Calculated properties

1. rhombohedral Zr2V3Al in R-3m, neutral vacant Al site, 24-atom simulation cell: LAK density of electronic states g(E) within roughly 0.4 eV on either side of the Fermi level 1.517 states/eV per atom
2. tetragonal InPO4 in I41/amd, neutral vacant O site, 36-atom simulation cell, with respect to the elemental phases: HSE06 (remark: doubtful: it includes the strain energy of another functional's geometry) energy of formation 4.6 eV
3. rhombohedral ZnSnF6 in R-3, (10-10) surface, film 7.6 angstroms in thickness: HSE06 calculated minimum direct band gap 4.288 eV
4. Ti5Ru4Al in P4/mmm, neutral H interstitial, 40-atom cell: r²SCAN greatest distance moved by any host atom 0.045 Å
5. cubic Ni3In7 in Im-3m, neutral In interstitial, 40-atom host supercell, Ni-rich regime: PET-OMat-S (machine-learned potential) energy of formation 2.1 eV
6. monoclinic Hf2Ta4C5 in C2/m, Si at the C position (next to 6 Hf), on 1 of 15 sublattice sites: rev-vdW-DF2 density of electronic states g(E) within roughly 0.4 eV on either side of the Fermi level 0.339 states/eV per atom
7. Fe-langasite Sr3Fe3Si2NbO14, Al at the Si position, on 1 of 6 sublattice sites: r²SCAN+rVV10 (remark: not the ground state) cell spin magnetic moment 44 μ_B, largest atomic spin magnetic moment 3.854 μ_B
8. orthorhombic Sc2Ag3Ga2 in Cmmm, (100) surface, film 10.3 angstroms in thickness: r²SCAN+D3(BJ)-ATM (remark: doubtful: the differences between the cells may be largely numerical noise or rounding) electron work function 3.9 eV
9. Rh4Ag5 in I4/mmm: PBEsol (remark: doubtful: two programs disagree under PBEsol) Im(ñ) at 589 nm 4.534, optical constant n at 193 nm 0.921
10. Sr2ZnO2I2 in I4/mmm, sheet, 3 layers: HISS+SOC me* 0.38 m_0
11. monoclinic NbVO5 in P21/m: MS1 hole effective mass (harmonic mean over directions) 2.136 m_0
12. tetragonal HfTi4N4 in I4/m: LDA density of electronic states g(E) within roughly 0.4 eV on either side of the Fermi level 0.461 states/eV per atom
13. monoclinic Na2MnSiO4 in Pc, neutral Mn interstitial, 32-atom simulation cell, with respect to the elemental phases: r²SCAN+rVV10 (remark: doubtful: it includes the strain energy of another functional's geometry) energy of formation 4.3 eV
14. orthorhombic Pd3AuIn in Cmcm: PET-OMat-S (machine-learned potential) E_f -0.3 eV/atom
15. ScAgTe2 in P-421m, (001) surface, 18.2 Å film: LDA (remark: doubtful: it includes the strain energy of another functional's geometry) E_surf 0.4 J m-2
16. rhombohedral CaHfN2 in R-3m: SevenNet-0 (machine-learned potential) Voigt–Reuss–Hill shear modulus 93.38 GPa, VRH Young's modulus 228.2 GPa, C11 281.4 GPa, C12 85.76 GPa, C13 57.50 GPa, C33 267.9 GPa
17. monoclinic KGeF3 in P21/m, neutral K interstitial, 30-atom simulation cell: vdW-DF-C09 cell spin magnetic moment 0.999 μ_B, largest atomic spin magnetic moment 0.179 μ_B
18. cubic CrIrAl2 in Fm-3m, (110) surface, film 4.2 angstroms in thickness: LDA density of electronic states g(E) within roughly 0.2 eV on either side of the Fermi level 0.596 states/eV per atom, spin polarization ratio near the Fermi energy 8.49 %, largest atomic spin magnetic moment 3.401 μ_B
19. Sr2In2Al in C2/m, (001) surface, 10.5 Å film: OFR2 (remark: doubtful: it includes the strain energy of another functional's geometry) E_surf 0.7 J m-2
20. InTaO4 in Cmmm, (100) surface, 16.9 Å film: r²SCAN+D3(BJ)-ATM valence band maximum below the vacuum level 7.0 eV
21. tetragonal Ni8Au in I4/mmm: mBEEF E_f 0.0 eV/atom
22. Ti2Nb3N5 in I4/mmm, (110) surface, 6.5 Å film: r²SCAN density of electronic states g(E) within roughly 0.2 eV on either side of the Fermi level 0.578 states/eV per atom
23. hexagonal Sc3PtGa5 in P-62m, (10-10) surface, film 17.2 angstroms in thickness: HSE06 density of electronic states g(E) within roughly 0.2 eV on either side of the Fermi level 0.306 states/eV per atom
24. orthorhombic ordered Ta0.5Nb0.5W7 in Cmmm, neutral antisite Ta on the W sublattice (site 4 of 6), 32-atom simulation cell: r²SCAN density of electronic states g(E) within roughly 0.4 eV on either side of the Fermi level 0.367 states/eV per atom
25. double perovskite Ba2LuBiO6, neutral vacant Ba site, 30-atom simulation cell, with respect to the elemental phases: r²SCAN energy of formation 9.9 eV
26. monoclinic CaH4SeO6 in C2/c, neutral vacant O site (next to 2 H), 24-atom simulation cell, with respect to the elemental phases: optB88-vdW energy of formation 3.6 eV
27. monoclinic ordered GaTe0.5S0.5 in C2/m, two-dimensional structure, number of layers: 2: GLLB-SC calculated minimum direct band gap 1.898 eV
28. CrCo5 in Cm, (010) surface, 3.7 Å film: PBEsol (remark: doubtful) electron work function 4.5 eV
29. tetragonal Sc2HfIr9 in P4/mmm, Pt at the Ir position (site 1 of 4), on 1 of 18 sublattice sites: PBEsol density of electronic states g(E) within roughly 0.4 eV on either side of the Fermi level 0.869 states/eV per atom
30. Al8C3N4 in R-3m, Se substituting for C (4-fold site), 1 in 12: EV93 density of electronic states g(E) within roughly 0.4 eV on either side of the Fermi level 0.051 states/eV per atom
31. WIrRh in P21/m, (010) surface, 10.8 Å film: HISS density of electronic states g(E) within roughly 0.2 eV on either side of the Fermi level 0.582 states/eV per atom
32. HfPd2Ag in P4/mmm, Sc substituting for Hf, 1 in 8: r²SCAN substitution energy -0.5 eV